crystal; case; functional; remark; thermochemical threshold energy at 0 K [eV]
the gas-phase dissociative electron attachment e⁻ + B2(OH)4 → B(OH)2⁻ + B(OH)2; parent molecule: tetrahydroxydiboron; r2SCAN-D4//ωB97X-D3(BJ); not checked against measurements; 3.74
gas-phase dissociative ionization e⁻ + GaH3(py) → GaH3⁺ (as loosely held pieces) + pyridine + 2 e⁻; py: pyridine; PBE0-D3(BJ)//ωB97X-D3(BJ); not checked against measurements; 11.05
gas-phase ion-pair formation e⁻ + AlBr3(NCMe) → AlBr2(NCMe)⁺ + Br⁻ + e⁻; NCMe: acetonitrile; PBE0-D3(BJ)//ωB97X-D3(BJ); not checked against measurements; 6.90
gas-phase dissociative ionization e⁻ + Mo(NtBu)Me2 → Mo(NtBu)Me⁺ + CH3 + 2 e⁻; -; B2GP-PLYP-D3(BJ)//ωB97X-D3(BJ); "not checked against measurements; spin-contaminated"; 8.95